the study of a defect (r²SCAN, against HSE06's band edges, with one trapped carrier's self-interaction removed) run on Be4Se3S [P63mc], As on Se's site finished: defect formation energy at mid-gap under the most favorable growth conditions = 0.37 eV
r²SCAN+rVV10 run on Ag2CdSiTe2Se2 [#5], (310) surface finished: surface energy per unit area = 0.41 J/m2
r²SCANh run on Ag32N15S8O16F [#1] finished: net magnetization = 0.00 μB/atom
r2SCAN run on Ti4Nb2V2Re4Hg3 [Cmmm] finished: bulk modulus K = 157 GPa